Simulation summary

When the Nb<sub>Ta</sub> defect in tetragonal hafnium zirconium tantalum germanide HfZrTa<sub>2</sub>Ge<sub>2</sub> [I4mm] (substitution level 1/10) is calculated with rev-vdW-DF2 (remark: doubtful: it includes the strain energy of another functional's geometry), the ΔE<sub>sub</sub> is -0.15 eV.